Formula  Symmetry  Method  Result
monoclinic bismuth copper bromide (BiCu2Br6)  C2/m, #12  r2SCAN+rVV10  Fermi-level DOS including spin-orbit effects 0.46 per eV per atom
Ba3Sn2VO9  C2/m  r2SCAN+U  second-order elastic constant C11 306 GPa; second-order elastic constant C12 91.5 GPa; second-order elastic constant C13 92.5 GPa; second-order elastic constant C22 298 GPa; second-order elastic constant C23 83.5 GPa; second-order elastic constant C33 304 GPa